{"compound": "B3-type AlN with cation-site occupancies of 12.5% Zn and 12.5% Hf", "system": "unstressed, disorder represented by a single Al36Zn6Hf6N48 quasirandom cell", "method": "r²SCAN+rVV10", "remark": "not checked against measurements", "lattice parameter a [Å]": 4.462}
{"compound": "gas-phase dissociation HfI(NMe2)2⁻ → HfI(NMe2)⁻ + NMe2", "method": "ωB97M-V//ωB97X-D3(BJ)", "remark": "not checked against measurements", "ΔE of dissociation at 0 K [eV]": 3.66}
{"compound": "dissociative electron attachment to gas-phase C2F5CH2OH producing C2F5⁻ and CH2OH", "system": "parent molecule: 2,2,3,3,3-pentafluoro-1-propanol", "method": "B2GP-PLYP-D3(BJ)//ωB97X-D3(BJ)", "remark": "not checked against measurements", "thermodynamic threshold (T = 0 K) [eV]": 2.03}
{"compound": "zero-bias junction of w-Al0.67Sc0.33N(0001) with Ti-terminated TiN(111) on both sides", "system": "8 cation planes thick, ordered alloy with zigzag chains of the rarer cation, at +2% biaxial strain, rock-salt TiN strained to fit the film, abrupt single-domain model, planes counted from the interface that the polarization points away from", "method": "r²SCAN+rVV10", "remark": "not checked against measurements", "out-of-plane polar offset Δz(cation–anion) at cation plane 1 [Å]": 0.59, "out-of-plane polar offset Δz(cation–anion) at cation plane 2 [Å]": 0.47, "out-of-plane polar offset Δz(cation–anion) at cation plane 3 [Å]": 0.47, "out-of-plane polar offset Δz(cation–anion) at cation plane 4 [Å]": 0.47, "out-of-plane polar offset Δz(cation–anion) at cation plane 5 [Å]": 0.48, "out-of-plane polar offset Δz(cation–anion) at cation plane 6 [Å]": 0.48}
{"compound": "amorphous indium gallium zinc oxide with an atomic ratio of In:Ga:Zn = 1:3:2", "system": "Ga atom (bonded to 4 O at 1.82 to 1.87 Å), pristine, quenched model 5", "method": "LAK on r²SCAN geometries", "remark": "such values missed their lab check; a learned potential made the glass", "C_Q(⁷¹Ga) [MHz]": 14.6}
{"compound": "a-SiO2 with OH:Si = 1:6 (Si36O75H6 cell)", "system": "one Ar atom", "method": "rev-vdW-DF2 on r²SCAN+rVV10 geometries", "remark": "not checked against measurements; the glass is a bond-switching model", "median of ETS − E_gas for permeation over 5 cells (TS: highest point of the easiest path through the glass, gas: free-gas reference state) [eV]": 0.98, "migration barrier from the lowest-energy site to the highest saddle point on the most favorable path through the glass, median across 5 simulation cells [eV]": 1.24}
{"compound": "amorphous Al2O3 surface with an OH density of 7.2 nm⁻²", "system": "WCl5 adsorbed on a full inhibitor layer of aniline (bound by aniline + OH* → C6H6N* + H2O; 4.5 per nm²), A = 1.11 nm² per cell", "method": "r²SCAN+rVV10", "remark": "one patch of a glass that a learned potential made; the slab has a lower form", "shortest chlorine–hydrogen distance, from the molecule to an inhibitor [Å]": 2.82, "h(W) of the precursor above the uppermost heavy atom of the unperturbed layer [Å]": 3.0, "net QTAIM (Bader) charge of the adsorbed species [e]": -0.18}
{"compound": "the gas-phase ligand exchange HfCl4 + AlI3 → HfCl3I + AlClI2", "method": "collision-limit rate theory on ωB97M-V//ωB97X-D3(BJ)", "remark": "not checked against measurements; no saddle was found, and the real rate may be far lower", "log10 of an upper bound on the high-pressure-limit rate coefficient in cm³ molecule⁻¹ s⁻¹ at 100 °C": -10.0, "log10 of an upper bound on the high-pressure-limit rate coefficient in cm³ molecule⁻¹ s⁻¹ at 200 °C": -9.9, "log10 of an upper bound on the high-pressure-limit rate coefficient in cm³ molecule⁻¹ s⁻¹ at 300 °C": -9.8, "log10 of an upper bound on the high-pressure-limit rate coefficient in cm³ molecule⁻¹ s⁻¹ at 400 °C": -9.8}
{"compound": "atomistic model 3 of SiO2 on the (001) surface of silicon", "system": "Si dangling bond (backed by three Si, a centre of the Pb family) with added OH (charge 0; 0.3 Å into the Si from the interface; nearest its centre are O at 0.5 Å, H at 1.0 Å and Si at 1.3 Å) in a stack", "method": "PBEsol on HSE06 geometries", "remark": "atoms' shifts narrowly missed their lab check; one small model of the interface; includes a wider rearrangement of the stack; atoms move off their sites", "initial-state Si 2p binding energy shift due to the defect, for a single atom 3.9 Å from the defect centre [eV]": -0.62, "mean defect-induced chemical shift of the oxygen 1s binding energy (initial state, 2 atoms at 4.0 Å from the defect centre) [eV]": -0.04, "initial-state O 1s binding energy shift due to the defect, for a single atom 4.2 Å from the defect centre [eV]": -0.09, "initial-state Si 2p binding energy shift due to the defect, for a single atom 4.3 Å from the defect centre [eV]": 0.08, "initial-state Si 2p binding energy shift due to the defect, for a single atom 4.5 Å from the defect centre [eV]": -0.04, "initial-state Si 2p binding energy shift due to the defect, for a single atom 5.0 Å from the defect centre [eV]": 0.03}
{"compound": "Al2SiO5 in the amorphous state", "system": "reaction Si-O + HF → Si-F + H-O of one molecule with one Si-O bond, for one 1.57 Å Si–O bond chosen for a low-energy transition state, attacked Si bonded to 4 O, leaving O bonded to 1 Si and 1 Al with a bond angle of 121°", "method": "rev-vdW-DF2 on r²SCAN+rVV10 geometries", "remark": "the same calculation in r2SCAN+rVV10 missed its lab check on reaction energies; a learned potential made the glass; other bonds change too; the search is unsure in glasses with a metal; the attacked bond doesn't fully break", "ΔrE relative to the infinitely separated molecule and glass, negative if exoergic [eV]": -0.63}
{"compound": "He + Ni system (two neutral atoms in free space)", "system": "lowest unrestricted SCF solution located", "method": "scalar-relativistic r²SCAN", "total spin squared ⟨S²⟩ at an interatomic distance of 0.25 Å": 0.00, "total spin squared ⟨S²⟩ at an interatomic distance of 0.3 Å": 0.00, "total spin squared ⟨S²⟩ at an interatomic distance of 0.35 Å": 0.00, "total spin squared ⟨S²⟩ at an interatomic distance of 0.4 Å": 0.00, "total spin squared ⟨S²⟩ at an interatomic distance of 0.45 Å": 0.00, "total spin squared ⟨S²⟩ at an interatomic distance of 0.5 Å": 0.00}
{"compound": "wurtzite-structure (B4) CoO(0001) with 5.7 bridging OH per nm², standing in for the native oxide of cobalt", "system": "reaction MoCl5 → MoCl5* (between the inhibitors) at a full inhibitor layer of aniline (bound by aniline + OH* → C6H6N* + H2O; 3.6 per nm²), lateral cell area 1.40 nm², under 10 Pa of gas", "method": "transition-state theory on HSE06-D3(BJ)//r²SCAN+rVV10", "remark": "not checked against measurements; from a constrained structure, not a true saddle; its electronic state is in doubt; the adsorbed precursor is ionized, so this holds only at about one per cell; the top may be a constrained point on the way into the layer; with estimated vibrations", "lg(k/s⁻¹) for the reaction starting from the adsorbed state, 400 °C": 6.6}